DFT results

Within r2SCAN+U+rVV10, Tl4Mn3Cl10 (I4/mmm) is found to have a volume of 26.0 Å3/atom.
Co<sub>2</sub>MnSe<sub>4</sub> (No. 227) was studied in DFT-r2SCAN, where its single-crystal elastic constant C11 equals 128 GPa, its single-crystal elastic constant C12 equals 65.4 GPa and its single-crystal elastic constant C44 equals 46.0 GPa.
Within DFT-r2SCAN, SrZnOSe (No. 186) is found to have a hole eff. mass (ab plane) of 0.72 m_0 and a c-axis hole mass m<sub>h</sub>,c of 2.8 m_0.
YScPd<sub>4</sub>Al<sub>2</sub> (No. 187) was studied in DFT-r2SCAN, where its average volume of yttrium atoms by Bader partitioning equals 15.1 Å3, its average volume of scandium atoms by Bader partitioning equals 11.1 Å3, its average volume of palladium atoms by Bader partitioning equals 24.3 Å3 and its average volume of aluminum atoms by Bader partitioning equals 9.6 Å3.
tungsten dioxide (No. 136) was studied in r2SCAN+U, where its modulus of elasticity in shear equals 99.3 GPa, its E equals 264 GPa, its Poisson's ratio σ equals 0.33, its crystallographic density D<sub>x</sub> equals 10.2 g/cm3, its bulk modulus (K) equals 256 GPa and its universal anisotropic index equals 2.4. As measured, WO2 (monoclinic, P21/c) has a density of 10.8 g/cm³ (298 K).
Within DFT-r2SCAN, SrCa<sub>2</sub>Au<sub>2</sub> (No. 127) is found to have an Im ε<sub>inter</sub> at ħω = 3 eV of 3.7 and an Im ε<sub>inter</sub> at ħω = 5 eV of 4.0.
Ti7MoN8 (Fm-3m) was studied in DFT-r2SCAN, where its V<sub>zz</sub> at the Mo nucleus equals 0.00 ×10²¹ V/m².
C<sub>13</sub>H<sub>16</sub>ClCuN<sub>3</sub>O<sub>3</sub> (No. 2) was studied in r2SCAN+rVV10, where its Cl NQCC (absolute value) equals 7.06 MHz and its highest Cl NQR frequency equals 3.84 MHz.
Within DFT-r2SCAN, Ti<sub>2</sub>V<sub>4</sub>Ga<sub>3</sub>C<sub>3</sub> (No. 15) is found to have a Ti 3d PDOS at E<sub>F</sub> (states/eV/Ti atom) of 0.52, a V 3d PDOS at E<sub>F</sub> (states/eV/V atom) of 0.87, a Ga 4s PDOS at E<sub>F</sub> (states/eV/Ga atom) of 0.007, a Ga 4p PDOS at E<sub>F</sub> (states/eV/Ga atom) of 0.13 and a C 2p PDOS at E<sub>F</sub> (states/eV/C atom) of 0.042.
SrZnIn (No. 187) was studied in DFT-r2SCAN, where its volume-normalised absorption cross-section of a small spherical particle in water over 400–700 nm equals 29 μm²/μm³ and its volume-normalised absorption cross-section of a small spherical particle in water over 700–1350 nm equals 4.7 μm²/μm³.
Y<sub>8</sub>P<sub>4</sub>S<sub>3</sub> (No. 12) was studied in DFT-r2SCAN, where its Im ε<sub>inter</sub> at ħω = 0.5 eV equals 39, its Im ε<sub>inter</sub> at ħω = 0.75 eV equals 18, its Im ε<sub>inter</sub> at ħω = 1 eV equals 18, its Im ε<sub>inter</sub> at ħω = 1.25 eV equals 12, its Im ε<sub>inter</sub> at ħω = 1.5 eV equals 7.1 and its Im ε<sub>inter</sub> at ħω = 2 eV equals 3.6.
Within DFT-r2SCAN, BaMgIn2Sn (Imm2) is found to have a ρλ figure of merit along the worst transport axis of 61.3 ×10⁻¹⁶ Ω m².
The 193Ir Mössbauer spectrum of FeIrO4 (P2/c) was studied in DFT-r2SCAN, where its δ<sub>IS</sub> (Ir, rel. to Ir metal) equals -0.26 mm/s.
LaRhIrO6 (P-31c) was studied in DFT-r2SCAN, where its closest Ir–O contact distance equals 1.95 Å, its closest Rh–O contact distance equals 2.00 Å and its closest La–O contact distance equals 2.44 Å.
BaPdO<sub>3</sub> (No. 166) was studied in DFT-r2SCAN, where its ab-plane effective electron mass equals 1.1 m_0 and its c-axis electron effective mass equals 7.9 m_0.
K<sub>2</sub>P<sub>2</sub>S<sub>6</sub> (No. 71) was studied in r2SCAN+SOC, where its spin splitting of the valence band equals 0.00 meV, its valence-band spin-splitting coefficient α equals 0.00 eV Å, its spin splitting Δ<sub>CB</sub> equals 0.00 meV and its conduction band spin splitting parameter α<sub>c</sub> equals 0.00 eV Å.
Rb<sub>2</sub>CuCoBr<sub>6</sub> (No. 2) was studied in r2SCAN+U+rVV10, where its electron band mass equals 1.70 m_0.
(O<sub>2</sub>)Pd<sub>2</sub>(HF)<sub>2</sub>(HF<sub>2</sub>)F<sub>8</sub> (No. 2) was studied in r2SCAN+rVV10, where its closest H–F contact distance equals 1.09 Å, its shortest O–O bond length equals 1.14 Å and its closest Pd–F contact distance equals 1.85 Å.
YRh<sub>2</sub>Al<sub>5</sub> (No. 71) was studied in DFT-r2SCAN, where its average volume of yttrium atoms by Bader partitioning equals 16.8 Å3, its average volume of rhodium atoms by Bader partitioning equals 35.0 Å3 and its average volume of aluminum atoms by Bader partitioning equals 10.5 Å3.
AcTl<sub>2</sub>O (No. 129) was studied in r2SCAN+rVV10, where its D(E<sub>F</sub>) equals 0.29 per eV per atom.
Within DFT-r2SCAN, LiCaRuF<sub>6</sub> (No. 163) is found to have a volume of 12.7 Å3/atom.
sulphur (No. 5) was studied in r2SCAN+SOC, where its spin splitting of the valence band equals 0.00 meV and its spin splitting Δ<sub>CB</sub> equals 0.00 meV.
Ti<sub>3</sub>MnPd<sub>2</sub>Al<sub>3</sub> (No. 189) was studied in DFT-r2SCAN, where its Ti 3d electron count per atom (filled states) equals 2.9, its occupied Ti 3d band centre relative to E<sub>F</sub> equals -1.97 eV, its Mn 3d electron count per atom (filled states) equals 6.0, its occupied Mn 3d band centre relative to E<sub>F</sub> equals -1.91 eV, its Pd 4d electron count per atom (filled states) equals 9.3 and its occupied Pd 4d band centre relative to E<sub>F</sub> equals -4.10 eV.
lead hexafluorosilicate (No. 166) was studied in DFT-r2SCAN, where its convex hull distance ΔE<sub>hull</sub> equals 0.0 meV atom⁻¹, its cohesive energy per atom equals 4.75 eV/atom, its crystallographic density D<sub>x</sub> equals 6.01 g/cm3 and its formation energy per atom including spin-orbit coupling equals -3.102 eV/atom.
Sc<sub>2</sub>NiSi<sub>2</sub> (No. 12) was studied in DFT-r2SCAN, where its plasma energy equals 2.83 eV, its rms Fermi velocity ⟨v_F²⟩^(1/2) equals 3.43 ×10⁵ m/s, its ρ<sub>0λ</sub> product equals 22.5 ×10⁻¹⁶ Ω m², its min. plasma freq. equals 2.49 eV, its largest principal value of ω<sub>p</sub> equals 3.06 eV and its ρλ product along the best axis equals 19.5 ×10⁻¹⁶ Ω m².
Within DFT-r2SCAN, Nb<sub>2</sub>Cr<sub>3</sub>Ru (No. 194) is found to have an average Nb Bader charge of 0.85 e, an average Cr Bader charge of -0.03 e and an average Ru Bader charge of -1.61 e.
TaCrPd<sub>6</sub> (No. 123) was studied in DFT-r2SCAN, where its logarithmic volume derivative of the magnetic moment equals 0.46 and its bulk modulus (K) equals 187 GPa.
Within DFT-r2SCAN, LiScHfS<sub>4</sub> (No. 74) is found to have a formation energy per atom of -1.94 eV/atom.
Sr<sub>3</sub>Pd<sub>20</sub>P<sub>6</sub> (No. 225) was studied in DFT-r2SCAN, where its Pd 4d electron count per atom (filled states) equals 9.3, its occupied Pd 4d band centre relative to E<sub>F</sub> equals -3.22 eV, its P 3p electron count per atom (filled states) equals 3.6 and its occupied P 3p band centre relative to E<sub>F</sub> equals -5.34 eV.
RbAlSiO<sub>4</sub> (No. 173) was studied in DFT-r2SCAN, where its valence-band separation E<sub>v1</sub> − E<sub>v2</sub> equals 0.00 eV.
LuAlO3 (I4/mcm) was studied in DFT-r2SCAN, where its convex hull distance ΔE<sub>hull</sub> equals 100 meV atom⁻¹, its cohesive energy per atom equals 6.81 eV/atom and its crystallographic density D<sub>x</sub> equals 8.47 g/cm3. Measurements on LuAlO3 (perovskite, Pnma) find a density of 8.34 g/cm³ (single crystal).
La4YAg (P4/mmm) was studied in DFT-r2SCAN, where its ρλ figure of merit along the worst transport axis equals 48.0 ×10⁻¹⁶ Ω m² and its spin polarization of the current equals -30 %.